{"compound": "In12P6As3Bi2Sb", "space_group": "P1", "method": "DFT (r2SCAN)", "remark": "doubtful: it includes the strain energy of another functional's geometry", "excess enthalpy over a mechanical mixture of Cm In4P2AsSb and Cm In4P2AsBi [meV/atom]": 0.368}